DFT results

Calculations on FeAl2CrO6 (Pc) with r²SCAN+U yield a largest atomic moment of 3.91 μB, a magnetisation of 0.00 T and a lead of parallel spins over the best other order of -68 meV per magnetic atom. Calculations on Co₂MnNbAs₂ (I4̄2d, tetragonal) with DFT (PBE) yield a largest atomic moment of 3.47 μB, a magnetisation of 0.52 T, a size of the spin polarisation at Fermi level of 100 % and a lead of parallel spins over the best other order of 68 meV per magnetic atom. With r²SCAN+U, we obtain for Co₃NiPbO₈ (C2/m, monoclinic) a largest atomic moment of 1.62 μB, a magnetisation of 0.00 T and a lead of parallel spins over the best other order of -22 meV per magnetic atom. Calculations on NiK₃OTe (P2₁, monoclinic) with DFT (r2SCAN) yield a largest atomic moment of 0.77 μB, a magnetisation of 0.00 T and a lead of parallel spins over the best other order of -8.1 meV per magnetic atom. With DFT (r2SCAN), we obtain for MnZr₂Si₂ (P4/mbm, tetragonal) a largest atomic moment of 3.42 μB, a magnetisation of 0.37 T, a size of the spin polarisation at Fermi level of 39 % and a lead of parallel spins over the best other order of 45.2 meV per magnetic atom. Calculations on MgLa (Fd3̄m, cubic) with DFT (r2SCAN) yield a largest atomic moment of 0.51 μB, a magnetisation of 0.19 T, a size of the spin polarisation at Fermi level of 83 % and a lead of parallel spins over the best other order of 50 meV per magnetic atom. With r²SCAN+U, we obtain for MgFe2F6 (Cmmm) a largest atomic moment of 3.48 μB, a magnetisation of 0.44 T and a lead of parallel spins over the best other order of -8.3 meV per magnetic atom. Calculations on Cr₂Cs₂Cl₃F₃ (Cc, monoclinic) with r²SCAN+U+rVV10 yield a largest atomic moment of 3.07 μB, a magnetisation of 0.00 T and a lead of parallel spins over the best other order of -10.3 meV per magnetic atom. Calculations on Cs₂NaCmCl₆ (Fm3̄m, cubic) with DFT (r2SCAN) (remark: the magnetic order is undecided) yield a largest atomic moment of 6.66 μB, a magnetisation of 0.25 T and a lead of parallel spins over the best other order of 0.0 meV per magnetic atom. Calculations on Fe₂K₂O₅ (C2/m, monoclinic) with r²SCAN+U yield a largest atomic moment of 2.96 μB, a magnetisation of 0.00 T and a lead of parallel spins over the best other order of -91 meV per magnetic atom. With r²SCAN+U+rVV10, we obtain for Mo₂IBrCl₄ (Amm2, orthorhombic) a largest atomic moment of 2.11 μB, a magnetisation of 0.00 T and a lead of parallel spins over the best other order of -131.2 meV per magnetic atom. With r²SCAN+rVV10, we obtain for Rh₂MnSe₄ (C2/m, monoclinic) a largest atomic moment of 4.17 μB, a magnetisation of 0.00 T and a lead of parallel spins over the best other order of -42 meV per magnetic atom. With DFT (r2SCAN), we obtain for Mo₂Sr₃O₅I₂ (I4/mmm, tetragonal) a largest atomic moment of 1.29 μB, a magnetisation of 0.00 T and a lead of parallel spins over the best other order of -406 meV per magnetic atom. Calculations on VO2 (Imma) with r²SCAN+U yield a largest atomic moment of 0.86 μB, a magnetisation of 0.35 T and a size of the spin polarisation at Fermi level of 100 %. With r²SCAN+U, we obtain for WScO₃ (R3c, rhombohedral) a largest atomic moment of 1.43 μB, a magnetisation of 0.00 T and a lead of parallel spins over the best other order of -79 meV per magnetic atom. Calculations on Mn2CoGe2 (P21/m) with DFT (r2SCAN) yield a largest atomic moment of 3.68 μB, a magnetisation of 0.00 T, a size of the spin polarisation at Fermi level of 0.0 % and a lead of parallel spins over the best other order of -31 meV per magnetic atom. With DFT (r2SCAN), we obtain for Pt₄Rh₄B (I4/mmm, tetragonal) a largest atomic moment of 0.75 μB, a magnetisation of 0.48 T, a size of the spin polarisation at Fermi level of 28 % and a lead of parallel spins over the best other order of 17.5 meV per magnetic atom. Calculations on InPd₂Pa (P6₃/mmc, hexagonal) with DFT (r2SCAN) (remark: the magnetic order is undecided) yield a largest atomic moment of 0.38 μB, a magnetisation of 0.07 T, a size of the spin polarisation at Fermi level of 45 % and a lead of parallel spins over the best other order of 3 meV per magnetic atom. Calculations on MgFe(CN)4 (Cmmm) with DFT (r2SCAN) yield a largest atomic moment of 1.47 μB, a magnetisation of 0.00 T and a lead of parallel spins over the best other order of -49.8 meV per magnetic atom. With DFT (r2SCAN), we obtain for GaInCo₄Nb₂ (R3̄m, rhombohedral) a largest atomic moment of 1.20 μB, a magnetisation of 0.42 T, a size of the spin polarisation at Fermi level of 99 % and a lead of parallel spins over the best other order of 102 meV per magnetic atom. Calculations on Ni₂FeCr (P4/mmm, tetragonal) with DFT (r2SCAN) yield a largest atomic moment of 2.89 μB, a magnetisation of 0.03 T, a size of the spin polarisation at Fermi level of 84 % and a lead of parallel spins over the best other order of -381 meV per magnetic atom. When RbNiCl3 (P63/mmc) is measured, the ordered moment is 1.5 μB (hexagonal, for Ni, 4.2 K). With r²SCAN+rVV10, we obtain for RbNiCl3 (P63/mmc) a largest atomic moment of 1.59 μB, a magnetisation of 0.00 T and a lead of parallel spins over the best other order of -10 meV per magnetic atom. Calculations on MnSe₂H₂ (Fdd2, orthorhombic) with r²SCAN+rVV10 yield a largest atomic moment of 4.27 μB, a magnetisation of 0.00 T and a lead of parallel spins over the best other order of -80 meV per magnetic atom. With r²SCAN+U, we obtain for MnFeO4 (I41md) a largest atomic moment of 3.36 μB, a magnetisation of 0.20 T and a lead of parallel spins over the best other order of -29 meV per magnetic atom. With DFT (r2SCAN), we obtain for PtFe₄ (R3̄m, rhombohedral) a largest atomic moment of 3.05 μB, a magnetisation of 2.22 T, a size of the spin polarisation at Fermi level of 46 % and a lead of parallel spins over the best other order of 108 meV per magnetic atom. Calculations on CoBrCl (I2₁2₁2₁, orthorhombic) with r²SCAN+U yield a largest atomic moment of 2.57 μB, a magnetisation of 0.00 T and a lead of parallel spins over the best other order of -23 meV per magnetic atom. With r²SCAN+U, we obtain for Ni7O8 (Cmmm) a largest atomic moment of 1.67 μB, a magnetisation of 0.00 T and a lead of parallel spins over the best other order of -80 meV per magnetic atom. With DFT (r2SCAN), we obtain for PtPdCo₅V (Amm2, orthorhombic) a largest atomic moment of 2.09 μB, a magnetisation of 0.87 T and a size of the spin polarisation at Fermi level of 43 %. Calculations on AlGa₃Fe₈ (Imm2, orthorhombic) with DFT (r2SCAN) yield a largest atomic moment of 2.79 μB, a magnetisation of 1.58 T, a size of the spin polarisation at Fermi level of 32 % and a lead of parallel spins over the best other order of 89.9 meV per magnetic atom. Calculations on Ga₆FeMnN₈ (P3m1, trigonal) with DFT (r2SCAN) yield a largest atomic moment of 3.62 μB, a magnetisation of 0.06 T, a size of the spin polarisation at Fermi level of 100 % and a lead of parallel spins over the best other order of -6 meV per magnetic atom. With DFT (r2SCAN), we obtain for Hf5CuAl2 (I4/mcm) a largest atomic moment of 0.31 μB, a magnetisation of 0.20 T, a size of the spin polarisation at Fermi level of 14 % and a lead of parallel spins over the best other order of 9 meV per magnetic atom. Calculations on PbAgF₈ (P2/m, monoclinic) with DFT (r2SCAN) yield a largest atomic moment of 0.43 μB, a magnetisation of 0.00 T and a lead of parallel spins over the best other order of -5 meV per magnetic atom.